Calculated properties

Task: estimate the r2SCAN result for TaZnGaAl in I4̄m2, No. 119.
Answer: plasma energy ħω_p 4.66 eV, root-mean-square Fermi velocity 6.57 ×10⁵ m/s, electrical resistivity times electron MFP 15.5 ×10⁻¹⁶ Ω m², ωp,min 4.61 eV, plasma frequency along the direction where it is highest 4.76 eV and ρ0λ along the best axis 14.1 ×10⁻¹⁶ Ω m²

Task: estimate the r2SCAN+rVV10 result for SnGe₃S₄ in Pm, No. 6.
Answer: Ge–S nearest-neighbor distance 2.41 Å and Sn–S nearest-neighbor distance 2.60 Å

Task: estimate the r2SCAN+rVV10 result for MnPt₂Se₆ in C2/m, No. 12.
Answer: ΔEf -0.50 eV atom⁻¹

Task: estimate the r2SCAN result for SrCaAuSn in F4̄3m, No. 216.
Answer: interband ε2 at 0.5 eV 59, interband ε2 at 0.75 eV 13, interband ε2 at 1 eV 7.3, interband ε2 at 1.25 eV 12, interband ε2 at 1.5 eV 23 and interband ε2 at 2 eV 12

Task: estimate the r2SCAN+U shifted to the HSE06 gap result for Rb₂WF₇ in Pmn2₁, No. 31.
Answer: calculated absorption onset energy minus bandgap 3.78 eV, direct absorption onset at α = 10 μm⁻¹ 6.23 eV, optical absorption coefficient for vertical transitions at a wavelength of 589 nm 0.62 per μm and ideal solar cell efficiency for a 0.5 μm thick absorber with direct absorption only 1.1 %

Task: estimate the r2SCAN result for Sc₄Ni₃Pt₂ in C2/m, No. 12.
Answer: plasma energy ħω_p 3.86 eV, root-mean-square Fermi velocity 3.90 ×10⁵ m/s, electrical resistivity times electron MFP 13.7 ×10⁻¹⁶ Ω m², ωp,min 3.21 eV, plasma frequency along the direction where it is highest 4.63 eV and ρ0λ along the best axis 9.87 ×10⁻¹⁶ Ω m²

Task: estimate the r2SCAN result for cobalt distannide (CoSn₂) in C2/m, No. 12.
Answer: electric field gradient Vzz at Co -2.94 ×10²¹ V/m², ηQ(Co) 0.86, Co quadrupolar coupling constant CQ (absolute value) 29.8 MHz and position of the highest-frequency peak in the cobalt NQR spectrum 5.88 MHz

Q: What does r2SCAN give for Sr₃IrIn₃ in C2/m, No. 12?
A: The number of electrons in occupied 5d states per Ir atom is 8.4, the band center ε_5d − EF of occupied Ir states is -1.96 eV, the number of electrons in occupied 5s states per In atom is 1.5, the band center ε_5s − EF of occupied In states is -5.36 eV, the number of electrons in occupied 5p states per In atom is 2.6 and the band center ε_5p − EF of occupied In states is -1.74 eV.

Task: estimate the GW (G0W0 from r2SCAN) result for magnesium hydroxyfluoride (Mg(OH)F) in Pnma, No. 62.
Answer: calculated VBM–CBM gap 9.24 eV

Q: What does r2SCAN + spin-orbit coupling give for KLiCdSe₂ in P3m1, No. 156?
A: The magnitude of the valence-band spin splitting is 0.00 meV and the CB spin splitting is 0.00 meV.

Task: estimate the r2SCAN result for SrCaGaAl in Amm2, No. 38.
Answer: interband ε2 at 3 eV 7.2 and interband ε2 at 5 eV 5.2

Task: estimate the r2SCAN result for CaFe₄P₁₂ in Im3̄, No. 204.
Answer: Bader volume averaged over Ca sites 11.9 Å^3, Bader volume averaged over Fe sites 10.1 Å^3 and Bader volume averaged over P sites 15.3 Å^3